Computed values

Compound & Space group & System & Theory & Remark & Result \\
\hline
Cu$_{8}$SnSi & P4/m & - & DFT (LDA) & doubtful & density of electronic states g(E) within roughly 0.4 eV on either side of the Fermi level 0.261 states/eV per atom \\
TaHfInC & P-6m2 & - & r2SCAN+SOC & - & V/N 16.3 Å³/atom \\
SrCaAuSb & F-43m & [100] axis strained uniaxially by +0.75% & DFT (LDA) & - & V/N 26.3 Å³/atom \\
Yb$_{4}$Ag$_{3}$PtSb$_{4}$ & P-43m & - & DFT-PBEsol & - & V/N 24.4 Å³/atom \\
Ta$_{3}$C$_{2}$S & P6$_{3}$/mmc & - & DFT (LDA) & - & density of electronic states g(E) within roughly 0.4 eV on either side of the Fermi level 0.324 states/eV per atom \\
ZnHfS$_{3}$ & R-3c & - & MACE-MPA-0 (machine-learned potential) & - & V/N 21.1 Å³/atom \\
Nb$_{3}$Ru$_{4}$Cu & I4/mmm & - & MS1 & - & density of electronic states g(E) within roughly 0.2 eV on either side of the Fermi level 0.281 states/eV per atom \\
Sn$_{3}$SiGe$_{4}$ & Pmm2 & P = 1.5 GPa & GFN1-xTB (tight binding) & without LO-TO splitting & highest Γ-point phonon frequency 363 cm⁻¹ \\
HfPd6Zn & P4/mmm & - & DFT-r2SCAN & - & density of electronic states g(E) within roughly 0.2 eV on either side of the Fermi level 0.734 states/eV per atom \\
Mg$_{2}$STe & R3m & (0001)-plane biaxial strain: +3% & DFT-HSE06 & - & computed energy gap 2.44 eV \\
HfMoS$_{3}$Te & P3m1 & P = 4 GPa & HSE06+D3(BJ) & - & density of electronic states g(E) within roughly 0.2 eV on either side of the Fermi level 0.513 states/eV per atom \\
Ti$_{2}$ZnN & C2/m & - & optPBE-vdW & - & density of electronic states g(E) within roughly 0.4 eV on either side of the Fermi level 0.624 states/eV per atom \\